When Ba2Ag2Al intermetallic (C2/c, monoclinic) is calculated with r2SCAN meta-GGA, the average Bader volume per Ba atom is 30.6 Å³, the average Bader volume per Ag atom is 31.1 Å³ and the average Bader volume per Al atom is 28.6 Å³.
We ran r2SCAN meta-GGA on Mo5Al22 intermetallic (Fdd2, orthorhombic) and found that its average Bader volume per Mo atom is 26.3 Å³ and its average Bader volume per Al atom is 12.7 Å³.
When C18H38N4O8 (P-1, triclinic) is calculated with r2SCAN+rVV10, the average Bader volume per C atom is 7.4 Å³, the average Bader volume per H atom is 5.0 Å³, the average Bader volume per O atom is 18.0 Å³ and the average Bader volume per N atom is 13.7 Å³.
We ran r2SCAN meta-GGA on the vanadium copper silicide VCuSi (Pnma, orthorhombic) and found that its average Bader volume per V atom is 10.7 Å³, its average Bader volume per Cu atom is 12.4 Å³ and its average Bader volume per Si atom is 15.0 Å³.